| Compound | Symmetry | Case | Theory | Remark | Result |
|---|---|---|---|---|---|
| BaPd2Al3 | P6/mmm | - | LDA | - | formation energy -0.7 eV per atom |
| LuCuSn | P63mc | - | r²SCAN+SOC | - | density of states within about 0.2 eV of the Fermi level 0.127 states/eV per atom |
| Ga2BN2As | Imm2 | - | HSE06 | - | lattice constant a 3.262 Å; lattice constant b 9.359 Å; lattice constant c 4.761 Å; density 5.785 g/cm³; mean distance to the nearest neighbour 1.803 Å; mean distance from As to its 2 nearest neighbours 2.064 Å |
| HfOSTi | #160 | - | HSE06 | - | formation energy -1.8 eV per atom |
| AsAu2S4Sb | #1 | - | r2SCAN | - | calculated smallest direct gap 1.789 eV |
| Pt4Ru2Sc3Zr3 | #139 | - | SG4 | - | calculated band gap 0.0 eV |
| Cd2MnS3 | P63mc | +3% biaxial strain in the (11-20) plane, other dimensions held | r2SCAN | not the ground state | calculated band gap 0.9 eV |
| VSiGe | P3212 | - | LDA | - | density of states within about 0.4 eV of the Fermi level 0.497 states/eV per atom |
| Ba4Mg3ZnGe4 | I-42m | - | HSE06 | - | calculated band gap 0.0 eV |
| Fe2Na2OTe2 | #139 | in the Na2Fe2OSe2 lattice | EV93 | - | magnetic moment 1.1 μB per atom |
| Fe2NiV | #166 | in the MnFe2Ni lattice | PBEsol+DMFT | - | largest lasting moment of a d shell in the paramagnet 1.626 μB; largest instantaneous moment of a d shell 2.305 μB; mass enhancement of the quasiparticles 3.248 |
| Ca2CdO3 | #71 | - | PBEsol | - | formation energy -2.1 eV per atom |
| Zr2CoNi | P21/m | +1% biaxial strain in the (001) plane | r²SCAN+rVV10 | - | density of states within about 0.2 eV of the Fermi level 0.802 states/eV per atom; energy relative to the unstrained cell 1.514 meV/atom; mean in-plane stress, positive in tension 1.410 GPa |
| potassium azide | #166 | [1-100], [11-20] shear strain component = +4.5% | PBEsol | - | calculated band gap 4.3 eV |
| FrO4Rb2Ta | #121 | - | r2SCAN | without LO-TO splitting | highest zone-center phonon 831 cm⁻¹ |
| MgRhPtAu | Pmmm | - | HSE06 | - | volume 15 Å³ per atom |